At the DFT-PBEsol level, a sheet of YCBr shows a D(E) averaged from about 0.2 eV below to about 0.2 eV above E_F of 0.281 states/eV per atom.

According to DFT-PBEsol, Nb2S8SnW in C2/m (at the lattice parameters of WTi2SnS8) has a D(E) averaged from about 0.4 eV below to about 0.4 eV above E_F of 0.400 states/eV per atom.